Task: estimate the DFT (PBE) result for B19 VPt (space group Pmma).
Answer: largest site-resolved magnetic moment 0.83 Bohr magnetons, μ_0M 0.00 T, Fermi-level spin polarization magnitude 0.0 % and FM stabilisation energy against the most favourable competing order -9 meV per magnetic atom